We ran HSE06+D3 on Si₃As₂I₃ [P312] and found that its theoretical least direct gap is 2.02 eV, its density is 4.02 g/cm³ and its energy above competing phases is 26 meV/atom.

When ZnAl2S4 [P1] is calculated with HSE06 hybrid DFT, the theoretical least direct gap is 3.47 eV.

We ran r2SCAN meta-GGA on MgMoO₄·H₂O [C2/c] and found that its theoretical least direct gap is 4.59 eV.

When Li₃LaSb₂ [P3̄m1] is calculated with r2SCAN meta-GGA, the theoretical least direct gap is 1.02 eV.

When CsNaO [P4/nmm] is calculated with HSE06+D3, the theoretical least direct gap is 3.95 eV, the density is 4.92 g/cm³ and the energy above competing phases is -1 meV/atom.

We ran HSE06 hybrid DFT on indium antimonate [Cmmm] and found that its theoretical least direct gap is 2.56 eV.

When RbLiSc₂O₄ [R3m] is calculated with r2SCAN meta-GGA, the theoretical least direct gap is 4.13 eV.

We ran HSE06 hybrid DFT on TlInCl₆ [P312] and found that its theoretical least direct gap is 3.66 eV.

We ran r2SCAN+rVV10 on Cd4TeS3 [P-43m] and found that its theoretical least direct gap is 1.09 eV.

When AgAuS₂ [P2₁/c] is calculated with HSE06 hybrid DFT, the theoretical least direct gap is 0.99 eV and the theoretical band gap with spin-orbit coupling is 0.56 eV.

We ran r2SCAN meta-GGA on calcium uranate [R3̄m] and found that its theoretical least direct gap is 2.76 eV.

When holmium oxyfluoride [F4̄3m] is calculated with HSE06 hybrid DFT (remark: 4f levels left out), the theoretical least direct gap is 7.75 eV.

When LiCdPO₄ [I4̄] is calculated with r2SCAN+rVV10, the theoretical least direct gap is 4.01 eV.

We ran HSE06 hybrid DFT on chalcopyrite magnesium germanium arsenide and found that its theoretical least direct gap is 1.51 eV.

When NaBaHO [P4/mmm] is calculated with HSE06 hybrid DFT, the theoretical least direct gap is 3.42 eV.

When TaSe₂Br₂ [P1̄] is calculated with HSE06 hybrid DFT, the theoretical least direct gap is 1.77 eV.